At the PBE+U level, B2Ca2MnO6 [No. 14] shows a unit-cell edge length a of 5.865 Å, a cell length b of 8.497 Å, a c of 6.087 Å and an angle β between the conventional lattice vectors a and c of 117.9 degrees.
According to DFT (PBE), Ba2O6PbSn [No. 225] (+2% biaxial strain in the (001) plane) has a lowest Γ-point phonon frequency excluding acoustic modes (imaginary reported as negative) of -142.8 cm^-1.